1. SrNiGaGe2 [I4mm]: MACE-MPA-0 (machine-learned potential) softest optical mode frequency at q = 0 (negative if unstable) 89.42 cm⁻¹
2. BaAu2P4 [Fddd], biaxially strained by -1% in the (010) plane: HISS softest optical mode frequency at q = 0 (negative if unstable) 25.02 cm⁻¹
3. silver zinc tin sulfide (Ag2ZnSnS4) [I-42m], biaxially strained by +1.5% in the (001) plane: HSE softest optical mode frequency at q = 0 (negative if unstable) 50.59 cm⁻¹
4. tantalum diarsenide (TaAs2) [P6222], at p = 10 GPa: SevenNet-0 (machine-learned potential) softest optical mode frequency at q = 0 (negative if unstable) -68.11 cm⁻¹
5. CsRb2MgCl5 [Immm]: r²SCAN softest optical mode frequency at q = 0 (negative if unstable) 46.80 cm⁻¹, mean clamped-ion dielectric constant 2.439, direction-averaged n(0) 1.562
6. niobium monosulfide (NbS) [P-6m2]: r²SCAN softest optical mode frequency at q = 0 (negative if unstable) 351.0 cm⁻¹
7. Cs2MoO2S2 [C2/c], biaxially strained by -1.2% in the (001) plane: GGA-PBEsol softest optical mode frequency at q = 0 (negative if unstable) 26.27 cm⁻¹, mean clamped-ion dielectric constant 3.510, direction-averaged n(0) 1.874
8. LiBa4CuC2O10 [I-42m], -0.75% uniaxial strain along [100]: r²SCAN softest optical mode frequency at q = 0 (negative if unstable) 59.52 cm⁻¹
9. Mg5Ni [P4/mmm]: GGA-PBEsol softest optical mode frequency at q = 0 (negative if unstable) 92.84 cm⁻¹
10. Au2ZnGeTe4 [I-42m]: PET-MAD-S 1.6 (machine-learned potential) softest optical mode frequency at q = 0 (negative if unstable) 27.97 cm⁻¹
11. Cu4Ni2Sn3Sb3 [R32], biaxially strained by +2% in the (11-20) plane: GGA-PBEsol softest optical mode frequency at q = 0 (negative if unstable) 75.46 cm⁻¹
12. Mg2Zn3S2Se3 [R3m]: GGA-PBEsol softest optical mode frequency at q = 0 (negative if unstable) 31.66 cm⁻¹
13. SbTe3 [P4/mmm]: r²SCAN softest optical mode frequency at q = 0 (negative if unstable) 32.60 cm⁻¹
14. antifluorite lithium telluride, biaxially strained by -1.5% in the (001) plane: HSE softest optical mode frequency at q = 0 (negative if unstable) 260.9 cm⁻¹
15. zinc sulphide (ZnS) [P63mc]: r²SCAN softest optical mode frequency at q = 0 (negative if unstable) 17.87 cm⁻¹, mean clamped-ion dielectric constant 5.427, direction-averaged n(0) 2.330, refractive index difference ne − no 0.002 [expt.: ZnS (phase not stated): electronic permittivity = 5.13 (single crystal, square of refractive index extrapolated to long wavelength, prism refraction), refractive index = 2.356 (298 K); ZnS (wurtzite, P63mc): size of the birefringence = 0.004 (single crystal, at 1400 nm)]
16. Mn2RuSi [F-43m]: PET-OMat-S (machine-learned potential) softest optical mode frequency at q = 0 (negative if unstable) 255.5 cm⁻¹
17. SrCdSn [P63mc]: r²SCAN softest optical mode frequency at q = 0 (negative if unstable) 66.35 cm⁻¹
18. BaCo2Ge2 [I4/mmm], on the lattice of CaCo2Ge2: HSE softest optical mode frequency at q = 0 (negative if unstable) 159.6 cm⁻¹
19. Pt2Mo-type VNi2, +1.6% (010) biaxial strain, out-of-plane dimension fixed: r²SCAN softest optical mode frequency at q = 0 (negative if unstable) 183.4 cm⁻¹
20. Pd3Si [Pm-3m], with the lattice vectors of Ni3Si: HISS softest optical mode frequency at q = 0 (negative if unstable) 240.0 cm⁻¹
21. Cs2PbCl5Br [I4mm]: GGA-PBEsol softest optical mode frequency at q = 0 (negative if unstable) 34.53 cm⁻¹
22. Rb2PdF2Cl2 [Pmm2]: GGA-PBEsol softest optical mode frequency at q = 0 (negative if unstable) 64.50 cm⁻¹, mean clamped-ion dielectric constant 2.636, direction-averaged n(0) 1.624
23. ZrTaW8 [P-1]: PET-MAD-S 1.6 (machine-learned potential) softest optical mode frequency at q = 0 (negative if unstable) 113.7 cm⁻¹
24. Ru2AlSi [Fm-3m], +0.5% strain applied along the [110] axis: HSE softest optical mode frequency at q = 0 (negative if unstable) 215.4 cm⁻¹